Formula  Symmetry  Case  Method  Remark  Result
3R-indium monoselenide  -  -3% uniaxial strain along [1-100]  rVV10  -  energy relative to the unstrained cell 4.306 meV/atom; uniaxial stress, positive in tension -1.490 GPa
magnesium germanium nitride  R3m  -0.5% uniaxial strain along [0001]  r2SCAN  -  energy relative to the unstrained cell 0.326 meV/atom; uniaxial stress, positive in tension -1.521 GPa
SrCu2O2  I4_1/amd  +1.6% uniaxial strain along [110], other dimensions held  CHGNet 0.3.0 (machine-learned potential)  -  energy relative to the unstrained cell 1.019 meV/atom; uniaxial stress, positive in tension 1.401 GPa
Cs2RbMg3H9  R-3m  -3% uniaxial strain along [11-20]  WC  -  energy relative to the unstrained cell 2.315 meV/atom; uniaxial stress, positive in tension -1.569 GPa
Ta3Nb3As3Sb2P  C2  -0.75% biaxial strain in the (001) plane  PBEsol  -  energy relative to the unstrained cell 2.533 meV/atom; mean in-plane stress, positive in tension -3.050 GPa
litharge (lead monoxide)  -  +0.8% uniaxial strain along [100]  rVV10  -  energy relative to the unstrained cell 0.014 meV/atom; uniaxial stress, positive in tension 0.028 GPa
Sc4HfTiIn6  I4/mmm  +2.25% biaxial strain in the (001) plane  PET-OMat-S (machine-learned potential)  -  energy relative to the unstrained cell 5.435 meV/atom; mean in-plane stress, positive in tension 1.741 GPa
rhombohedral lanthanum aluminum oxide  -  +1.2% uniaxial strain along [1-100]  PET-OMat-S (machine-learned potential)  -  energy relative to the unstrained cell 1.106 meV/atom; uniaxial stress, positive in tension 3.196 GPa
magnesium nitride  P6_3/mmc  -0.75% biaxial strain in the (0001) plane  PBEsol  -  energy relative to the unstrained cell 1.255 meV/atom; mean in-plane stress, positive in tension -2.165 GPa
CsRbMg3SiAs4  P2  +4.5% shear strain between [010] and [100]  PET-OMAD-S (machine-learned potential)  -  energy relative to the unstrained cell 4.142 meV/atom; shear stress 1.089 GPa
TaPd2  Cmcm  +1.6% biaxial strain in the (001) plane  r2SCAN  doubtful  energy relative to the unstrained cell 10.53 meV/atom; mean in-plane stress, positive in tension 6.215 GPa
GeSi2  P-3m1  +3% biaxial strain in the (0001) plane  GFN1-xTB (tight binding)  -  energy relative to the unstrained cell 19.52 meV/atom; mean in-plane stress, positive in tension 4.268 GPa
CdSiN2  I-42d  +2.4% biaxial strain in the (001) plane  SOGGA  -  energy relative to the unstrained cell 7.981 meV/atom; mean in-plane stress, positive in tension 4.496 GPa
dicopper tin trisulfide  Imm2  -2% biaxial strain in the (001) plane  MACE-MPA-0 (machine-learned potential)  -  energy relative to the unstrained cell 3.249 meV/atom; mean in-plane stress, positive in tension -1.300 GPa
TaPtAl  F-43m  -1.2% uniaxial strain along [110]  LDA  -  energy relative to the unstrained cell 1.897 meV/atom; uniaxial stress, positive in tension -2.784 GPa
KHS  P21/m  +2.4% biaxial strain in the (001) plane  r2SCAN  -  energy relative to the unstrained cell 3.089 meV/atom; mean in-plane stress, positive in tension 0.835 GPa
Ge2N2O  Cmc21  +3% uniaxial strain along [010]  r²SCAN+D3(BJ)-ATM  -  energy relative to the unstrained cell 5.618 meV/atom; uniaxial stress, positive in tension 4.460 GPa
Ba2Ag2S2Se  C2/m  +3% biaxial strain in the (001) plane, other dimensions held  r2SCAN  -  energy relative to the unstrained cell 16.01 meV/atom; mean in-plane stress, positive in tension 2.751 GPa
AlB2N3  Cm  -1% uniaxial strain along [100]  vdW-DF-cx  -  energy relative to the unstrained cell 0.624 meV/atom; uniaxial stress, positive in tension -2.343 GPa
L12 PtCu3  -  +3% uniaxial strain along [110], other dimensions held  PET-OMAD-S (machine-learned potential)  -  energy relative to the unstrained cell 8.870 meV/atom; uniaxial stress, positive in tension 7.077 GPa
zirconium(IV) sulfide  P6_3mc  -1.5% biaxial strain in the (0001) plane  rev-vdW-DF2  -  energy relative to the unstrained cell 5.140 meV/atom; mean in-plane stress, positive in tension -2.451 GPa
MgScPt  Cmcm  -3% biaxial strain in the (001) plane  PET-OMat-S (machine-learned potential)  -  energy relative to the unstrained cell 18.32 meV/atom; mean in-plane stress, positive in tension -5.202 GPa
Ga3Al2PAs4  R3m  -2.4% uniaxial strain along [11-20]  GFN1-xTB (tight binding)  -  energy relative to the unstrained cell 3.638 meV/atom; uniaxial stress, positive in tension -2.179 GPa
SrCaCdAsSb  Cmc2_1  +2% uniaxial strain along [100]  MACE-MPA-0 (machine-learned potential)  -  energy relative to the unstrained cell 2.158 meV/atom; uniaxial stress, positive in tension 1.162 GPa
Lu2OSeF2  R-3m  +1% biaxial strain in the (11-20) plane  r2SCAN  -  energy relative to the unstrained cell 1.819 meV/atom; mean in-plane stress, positive in tension 1.923 GPa
RbCrS2  R3m  -2% biaxial strain in the (10-10) plane  SevenNet-l3i5 (machine-learned potential)  -  energy relative to the unstrained cell 5.925 meV/atom; mean in-plane stress, positive in tension -2.215 GPa
MgY4Se7  Cm  +2% uniaxial strain along [010]  PBEsol  -  energy relative to the unstrained cell 3.217 meV/atom; uniaxial stress, positive in tension 2.102 GPa
ilmenite nickel titanium oxide  R-3  +3% uniaxial strain along [1-100]  rigid-ion Morse (force field)  not the ground state  energy relative to the unstrained cell 7.147 meV/atom; uniaxial stress, positive in tension 7.173 GPa
Rb4KH5  R-3m  -1% biaxial strain in the (0001) plane  PBEsol  -  energy relative to the unstrained cell 0.420 meV/atom; mean in-plane stress, positive in tension -0.270 GPa
AlSiCN  P3m1  +1.5% biaxial strain in the (11-20) plane  PET-OMAD-S+D3(BJ) (machine-learned potential)  -  energy relative to the unstrained cell 6.537 meV/atom; mean in-plane stress, positive in tension 6.650 GPa
B1 indium(III) nitride  -  -0.8% biaxial strain in the (110) plane  LDA  -  energy relative to the unstrained cell 2.173 meV/atom; mean in-plane stress, positive in tension -3.234 GPa
K2NaIrH6  Fm-3m  +1.6% biaxial strain in the (110) plane  OFR2  -  energy relative to the unstrained cell 1.417 meV/atom; mean in-plane stress, positive in tension 1.223 GPa